Formula, Space group, Case, Method, Result
LiY₂RuO₆, "C2/m, monoclinic", -, HSE06, average volume per atom 11 Å3/atom
Mo3Co3Pt2, Pmm2, -, PBEsol+DMFT, long-time d-shell moment in the paramagnet (maximum over sites) 0.941 μ_B; highest instantaneous on-site magnetic moment of the d electrons 1.800 μ_B; quasi-particle mass in units of the bare band mass 1.993
Pb₂Sn₂MgS₅, "R3m, rhombohedral", at 8 GPa, HSE06, computed E_gap 0.0 eV
C₁₀H₆P₄O₄, "Fmmm, orthorhombic", -, r²SCAN+D3(BJ), mass density 1.595 g/cm³; nearest-neighbor distance averaged over all atoms 1.252 Å; lattice constant a 6.446 Å; length of lattice vector b 11.19 Å; c 18.13 Å; avg. 1NN shell distance (P site) 1.728 Å